First-principles data

crystal	symmetry	method	frequency of the lowest-lying optical mode [cm⁻¹]	top of the phonon spectrum at Γ with the LO–TO correction applied [cm⁻¹]	total width of the hyperbolic bands [cm⁻¹]	ω_min of the polar optical modes [cm⁻¹]
LiNO3	R-3c	r2SCAN+rVV10	147	1503	245	173